Simulation summary

baddeleyite-type hafnia, Sn(Hf)-Sc(Hf), charge 0, spin 1/2, about C1 symmetry by DD-PBE0 on HSE06 geometries => integrated spin density summed over all Hf sites -0.03 electrons, integrated spin density summed over all O sites 1.04 electrons, integrated spin density summed over all Sc sites -0.01 electrons, integrated spin density summed over all Sn sites 0.00 electrons